DFT results

| crystal | system | functional | remark | log10[uptake rate on Mo(110) / uptake rate on SiO2] at 250 °C |
|---|---|---|---|---|
| pristine Mo(110) compared to a-SiO2 with a surface OH density of 4.1 per nm² | initial uptake of MoOF4 after the inhibitor (dimethylamino)trimethylsilane (100 Pa; a layer with a one-molecule gap in each cell wherever it stays), at 10 Pa precursor | transition-state theory on optB88-vdW//r2SCAN+rVV10 (no better than guessing on published processes) | r2SCAN+rVV10 missed its lab check on sticking probabilities; first steps on ideal surfaces, not a film's selectivity; one patch of a glass that a learned potential made; the slab has a lower form; this approach missed its lab check on selectivity; uptake on Mo(110) may be too high | 5.7 |